When Sc3Zr3NiTe2 (scandium zirconium nickel telluride) [P-62m, hexagonal] is calculated with r²SCAN, the nearest-neighbour Sc–Ni distance is 2.59 Å and the nearest-neighbour Zr–Te distance is 2.98 Å.
We ran r²SCAN on ScNi2As2 [P4/nmm] and found that its nearest-neighbour Ni–As distance is 2.26 Å and its nearest-neighbour Sc–As distance is 2.89 Å.